Computed values

## tetragonal CoRh [I41/amd]
DFT (PBEsol) results
DOS near EF (about ±0.2 eV): 1.626 states/eV per atom
average electron speed at the Fermi level: 2.848 10⁵ m/s
spin polarization near the Fermi level: -4.41 %
Hill shear modulus: 122.0 GPa
E_VRH: 310.1 GPa
c11: 306.3 GPa

## monoclinic Bi2In3Sr2 [C2/m]
hybrid DFT (HSE06) results
DOS near EF (about ±0.2 eV): 0.384 states/eV per atom

## hexagonal MnYC2 (11-20) surface [P63/mmc], 5.0 Å film
DFT (PBEsol) results
remark: doubtful: the cells may differ in a second way, such as a distortion that only some of them made, so their differences needn't come from the stated change
DOS near EF (about ±0.2 eV): 0.460 states/eV per atom
spin polarization near the Fermi level: -32.12 %

## tetragonal PtCoZr4 (100) surface [I422], 9.7 Å film
DFT-LDA results
DOS near EF (about ±0.2 eV): 1.207 states/eV per atom

## tetragonal Ga6Ir4Y (001) surface [I-42m], 4.6 Å film
DFT (PBEsol) results
DOS near EF (about ±0.2 eV): 0.662 states/eV per atom

## hexagonal PtNbGe (11-20) surface [P-6m2], 10.8 Å film
DFT (PBEsol) results
DOS near EF (about ±0.2 eV): 0.670 states/eV per atom

## orthorhombic Si3C (001) surface [Cmcm], 10.0 Å film
rev-vdW-DF2 results
DOS near EF (about ±0.2 eV): 0.267 states/eV per atom

## tetragonal Sn2In (001) surface [I4/mmm], 7.4 Å film
DFT-LDA results
remark: doubtful
DOS near EF (about ±0.2 eV): 0.676 states/eV per atom

## tetragonal Ga3Ni2Ru [P4/mmm]
hybrid DFT (HSE06) results
DOS near EF (about ±0.2 eV): 0.256 states/eV per atom

## tetragonal CuPdV3 [I4mm]
hybrid DFT (HSE06) results
DOS near EF (about ±0.2 eV): 0.542 states/eV per atom

## orthorhombic ZnAg2Ca3 [Cmmm]
DFT (PBEsol) results
DOS near EF (about ±0.2 eV): 0.790 states/eV per atom
Hill shear modulus: 15.99 GPa
E_VRH: 42.39 GPa
Poisson's ratio (Voigt–Reuss–Hill average): 0.326
longitudinal sound speed in the polycrystalline material: 3.650 km/s
isotropic aggregate VS: 1.856 km/s

## tetragonal AlAu4 (001) surface [I4/m], 9.5 Å film
DFT (r2SCAN) results
DOS near EF (about ±0.2 eV): 0.345 states/eV per atom

## tetragonal Al5Ni2Rh2Ir (110) surface [P4/mmm], 8.3 Å film
SG4 results
DOS near EF (about ±0.2 eV): 0.455 states/eV per atom

## orthorhombic Ni3CoFe (001) surface [Cmcm], 6.9 Å film
DFT (PBEsol) results
DOS near EF (about ±0.2 eV): 1.028 states/eV per atom
spin polarization near the Fermi level: -65.72 %
largest on-site spin moment: 2.974 μ_B

## tetragonal Zn4Cu2Mg [I4/mmm]
DFT-LDA results
DOS near EF (about ±0.2 eV): 0.306 states/eV per atom

## tetragonal CoCu2Sr2O2S2 (100) surface [I4/mmm], 3.8 Å film
hybrid DFT (HSE06) results
DOS near EF (about ±0.2 eV): 0.187 states/eV per atom
spin polarization near the Fermi level: -50.83 %
largest on-site spin moment: 2.414 μ_B

## Mg2Ga [R32], (10-10) surface, 6.2 Å film
hybrid DFT (HSE06) results
DOS near EF (about ±0.2 eV): 0.359 states/eV per atom

## monoclinic TcRb2Br2I4 (001) surface [C2/m], 6.3 Å film
hybrid DFT (HSE06) results
DOS near EF (about ±0.2 eV): 0.512 states/eV per atom

## monoclinic VNbHf2N4 [Cm]
r²SCAN+rVV10 results
DOS near EF (about ±0.2 eV): 0.223 states/eV per atom

## tetragonal NbYAsO (100) surface [P4/nmm], 9.8 Å film
hybrid DFT (HSE06) results
DOS near EF (about ±0.2 eV): 0.316 states/eV per atom

## orthorhombic AuZr2C (100) surface [Cmcm], 8.1 Å film
hybrid DFT (HSE06) results
DOS near EF (about ±0.2 eV): 0.487 states/eV per atom

## rhombohedral Sc3O (10-10) surface [R-3c], 6.4 Å film
SG4 results
DOS near EF (about ±0.2 eV): 1.188 states/eV per atom

## tetragonal Zn5Ag4Pd (101) surface [P4/mmm], 9.1 Å film
hybrid DFT (HSE06) results
DOS near EF (about ±0.2 eV): 0.264 states/eV per atom

## tetragonal Zn2BaAsSb (100) surface [P4/nmm], 9.7 Å film
DFT (r2SCAN) results
remark: doubtful
DOS near EF (about ±0.2 eV): 0.299 states/eV per atom

## La3NiSn [P63/mmc], (10-10) surface, 6.4 Å film
DFT (PBEsol) results
remark: doubtful
DOS near EF (about ±0.2 eV): 1.040 states/eV per atom

## rhombohedral AlZn2Au4Mg (10-10) surface [R-3m], 6.5 Å film
DFT (r2SCAN) results
DOS near EF (about ±0.2 eV): 0.342 states/eV per atom

## orthorhombic GeSiCSn (100) surface [Pmm2], 16.2 Å film
hybrid DFT (HSE06) results
DOS near EF (about ±0.2 eV): 0.098 states/eV per atom

## tetragonal Au4Pd4Hf [I4/mmm]
DFT (PBEsol) results
DOS near EF (about ±0.2 eV): 0.241 states/eV per atom

## Ag6La5Sr, thin (010)-oriented layer, about 8 Å thick ({110} on the underlying cubic axes), with Au for the outermost Ag
DFT (PBEsol) results
DOS near EF (about ±0.2 eV): 1.029 states/eV per atom

## tetragonal RuCaB (100) surface [P4/nmm], 9.9 Å film
mBEEF results
DOS near EF (about ±0.2 eV): 0.501 states/eV per atom

## Hf2TaIr [P4/mmm], (110) surface, 4.6 Å film
SCAN+rVV10 results
DOS near EF (about ±0.2 eV): 0.746 states/eV per atom

## orthorhombic Mo4TaTi (100) surface [Cmmm], 8.9 Å film
v2-sregTM results
remark: doubtful
DOS near EF (about ±0.2 eV): 0.839 states/eV per atom